DFT (PBEsol) predicts that the band of the umbrella of SiH3 bonded to Ge (2 modes per cell) at the reacting site after the step Si2H6(g) → SiH3* + SiH3* (at two bonded surface atoms (bare Ge and bare Ge)) on Si(110) with adsorbed H covering the rest of the surface (1.3 nm² per periodic cell) (remark: the product may have lower forms) has an ω_harm (intensity-weighted mean) of 802 cm^-1.

DFT (PBEsol) predicts that the band of the C-H stretch of CH bonded to two C (5 modes per cell) at the reacting site after the step O-H* + SiPh(OMe)3 → O-SiPh(OMe)2* + MeOH on α-cristobalite SiO2(101) surface with 4.9 single silanol groups per nm² (1.6 nm² per periodic cell) (remark: such values missed their lab check in r2SCAN+rVV10; the product may have lower forms) has an ω_harm (intensity-weighted mean) of 3090 cm^-1.